First-principles data

Ca3Mn2Si3O12 [I41/a, #88], at 300 K by r2SCAN+U -> force from third-order IFCs as % of that from second-order IFCs at classical thermal displacements 14, four-phonon scattering as a percentage of all scattering of heat-carrying phonons 6, percent of lattice heat conduction due to interband phonon tunneling 36